Computed values

Co1 Ni1 Si2 Zr1(100) (space group I-4m2), 7.4 Å thick by PBEsol => net spin moment 0.0 μB/atom